Simulation summary

With r2SCAN meta-GGA, we obtain for a defect pair of a nitrogen-for-oxygen substitution and a silicon-for-gallium substitution in InGaZnO$_{4}$ (P2/m) (Ga and Zn ordered in rows, charge 0, C1 symmetry, local vibrational mode: the 4th highest of 4) (remark: its lab check passed, but had no case like this) a harmonic wavenumber of 775 cm-1, a harmonic wavenumber (³⁰Si in place of ²⁸Si at the defect's Si) of 767 cm-1, a harmonic wavenumber (¹⁵N in place of ¹⁴N at the defect's N) of 774 cm-1 and a harmonic wavenumber (¹⁸O in place of ¹⁶O at an O 1.68 Å from the defect's Si) of 753 cm-1.

With ωB97M-V//PBE0-D3(BJ), we obtain for the gas-phase reaction InCl2(StBu) → InCl2 + StBu (remark: not checked against measurements) a bond dissociation enthalpy at 298 K of 284.2 kJ/mol, a Gibbs energy of reaction at 298 K and 1 bar of 230 kJ/mol, a Gibbs energy of reaction at 500 K and 1 bar of 190 kJ/mol and a Gibbs energy of reaction at 700 K and 1 bar of 150 kJ/mol.

Calculations on a vacancy of Hf in HfSiO4 (I41/amd) (charge -2, atom: O with 1 O at 1.49 Å and 1 Si at 1.70 Å, 1.9 Å from the defect) with HSE06 ΔSCF on r2SCAN geometries (remark: such values missed their lab check) yield a core-level O 1s binding-energy shift (relative to the perfect crystal) of 1.61 eV.

Calculations on an isolated system of one neutral nickel atom and one neutral tellurium atom (energy: CM frame, scattering: classical, potential: repulsive part, state: lowest found) with scalar-relativistic MP2 (remark: not checked against measurements; less sure, as one determinant describes the pair poorly; far from CCSD(T), as second order isn't enough) yield a momentum-transfer cross section (at 100 eV) of 4.27 Å².

Calculations on an unsupported (010) nanosheet comprising 6 cationic layers of orthorhombic Pca21-ZrO$_{2}$ (bare slab, polar direction along c) with r2SCAN+rVV10 (remark: not checked against measurements) yield a polar displacement in the film's middle as a share of the bulk's (along the bulk's direction) of 112 %, a polar displacement of the cations relative to the anions in the film's middle (in-plane magnitude) of 0.323 Å and a polar displacement of the cations relative to the anions in the film's middle (out-of-plane magnitude) of 0.000 Å.

With harmonic transition-state theory on optB88-vdW//rev-vdW-DF2, we obtain for *CCHCHCHC → *CHCHC + *CHC on the Si-terminated (111) facet of NiSi$_{2}$ (remark: the same calculation in rev-vdW-DF2 missed its lab check on barriers; the surface itself rearranges; a lower minimum than the products' lies just after the saddle) a log10 of the backward rate constant in s⁻¹ (300 °C, per site at unit coverages) of 5.3.

With HSE06 hybrid DFT, we obtain for Pca2₁ ZrO$_{2}$ with 6.25% Te on the cation sites (relaxed lattice parameters and positions (zero stress), one Zr$_{30}$Te$_{2}$O$_{64}$ SQS, no configurational averaging) (remark: not checked against measurements) a mean optical permittivity of 4.79.

With DFT-LDA, we obtain for wurtzite AlN with 8.33% In on the cation sublattice (zero pressure, one Al$_{44}$In$_{4}$N$_{48}$ SQS, single-domain state) (remark: the same calculation in r2SCAN+rVV10 missed its lab check) a piezoelectric constant d33 of 5.8 pm/V, a piezoelectric constant d31 of -2.5 pm/V, a piezoelectric constant d15 of -3.6 pm/V and a piezoelectric constant d33,f of a clamped film (along c) of 4.27 pm/V.

With BEEF-vdW on rev-vdW-DF2 geometries, we obtain for an ordered monolayer of the thiol C12H23F3S (R-SH → RS* + ½ H2, R = 12,12,12-trifluorododecyl) on bare Co(0001) (3.17 molecules per nm², 1 per cell) (remark: not checked against measurements) a reaction energy per molecule (from the uncoated surface and the gas, negative if favourable) of -2.00 eV and a work function of the uncoated surface of 5.14 eV.

Calculations on F in place of one Ta atom 0.6 Å below the N-terminated ε-TaN(10-11) surface (F relaxes off the site) with r2SCAN+rVV10 on rescaled rev-vdW-DF2 geometries (remark: the same calculation in rev-vdW-DF2 missed its lab check on pure metals; metastable, as the impurity lies over 1 eV lower away from the site; reference state: metastable, as a structure with a displaced host atom lies lower) yield a segregation energy (from the like site 3.7 Å deep, negative if this site is favored) of -3.37 eV.

With r2SCAN meta-GGA, we obtain for CuBe (Pm-3m) (remark: not checked against measurements) a Fermi surface area summed over both spins of 48.1 Å⁻², a mean Fermi velocity of 12.3 ×10⁵ m/s and a density of states at the Fermi level of 0.233 states/(eV atom).

With BEEF-vdW on rescaled rev-vdW-DF2 geometries, we obtain for I_Si in ZrSi$_{2}$(021) (Si termination, depth 5.6 Å) (axes c < a < b) (remark: the same calculation in rev-vdW-DF2 missed its lab check on pure metals) a substitution energy (I taken from gaseous HI minus ½ H2, Si returned to solid Si) of 3.25 eV.